DFT results

With r2SCAN+rVV10, we obtain for beryllium- and silicon-codoped wurtzite GaN, with 16.7% and 16.7% of cation sites occupied, respectively (0 GPa, Ga32Be8Si8N48 quasirandom supercell, single configuration) a cell volume normalized per cation site of 20.65 Å3, a c/a lattice parameter ratio of 1.625 and a mean wurtzite internal parameter u of 0.3766.
With r2SCAN+rVV10, we obtain for Hf0.5Zr0.5O2:Be (Pca2₁, 3.12% cation-site substitution, 1.56% of O sites vacant for charge balance) (zero stress, single Zr16Hf15BeO63 SQS, homogeneous polarization switching via Pbcm, O ions crossing the cation planes) a volume per cation at the transition state of 32.78 Å3 and a calculated energy gap (at the transition state) of 3.98 eV.
With r2SCAN+rVV10, we obtain for boron-doped wurtzite Al0.67Sc0.33N (4.17% of cation sites) (unstressed, one Al30Sc16B2N48 SQS, +P to −P along the lowest unconstrained path located, 48 f.u. switched) a volume per cation at the transition state of 23.07 Å3, a lattice parameter ratio c/a of the transition-state structure of 1.525 and a calculated energy gap (at the transition state) of 2.85 eV.
Calculations on Pca21-phase HfO2 doped with 6.25% Gd and 3.12% Si (cation-site basis) and containing 1.56% compensating O vacancies (O-site basis) (0 GPa, Hf29Gd2SiO63 quasirandom supercell, single configuration) with r2SCAN+rVV10 yield a cell volume normalized per cation site of 33.52 Å3 and a mean polar off-site displacement of the anion sublattice from fluorite of 0.253 Å.
With r2SCAN+rVV10, we obtain for tetragonal (P42/nmc) Hf0.5Zr0.5O2 with Gd on 6.25% of the cation sites and compensating vacancies on 1.56% of the O sites (clamped to the polar phase's (001) plane at +3% biaxial strain, in its own lowest orientation, one quasi-random Hf15Zr15Gd2O63 cell) (remark: the tetragonal cell is distorted, and is tetragonal only on average) a cell volume normalized per cation site of 35.42 Å3 and a mean biaxial stress (tension positive) of 9.4 GPa.
With r2SCAN+rVV10, we obtain for rock salt Ga0.75Sc0.25N with In on 16.7% of the cation sites (stress-free, one quasi-random Ga28Sc12In8N48 cell) a cell volume normalized per cation site of 20.85 Å3.
Calculations on lanthanum-doped wurtzite AlN (16.7% of cation sites) ((0001) film, ε_xx = ε_yy = -1%, single SQS cell (Al40La8N48), lowest unconstrained switching pathway found, 48 f.u. switched) with r2SCAN+rVV10 yield a volume per cation at the transition state of 23.65 Å3, a lattice parameter ratio c/a of the transition-state structure of 1.647 and a calculated energy gap (at the transition state) of 2.70 eV.
Calculations on scandium-doped wurtzite AlN (16.7% of cation sites) ((0001) thin film, in-plane biaxial strain +2%, one Al40Sc8N48 quasirandom supercell, homogeneous ferroelectric switching along the path through the planar h-BN-like configuration) with r2SCAN+rVV10 yield a volume per cation at the transition state of 19.82 Å3, a lattice parameter ratio c/a of the transition-state structure of 1.341 and a calculated energy gap (at the transition state) of 2.39 eV.